First-principles data

Q: What does HSE06 on r2SCAN+rVV10 geometries give for wurtzite-structure Al₀.₈₃Sc₀.₁₇N with 12.5% of its cation sites occupied by La (cell relaxed to zero stress, single Al₃₄Sc₈La₆N₄₈ SQS, all units switched together via the layered hexagonal phase)?
A: The theoretical bandgap (at the transition state) is 2.67 eV.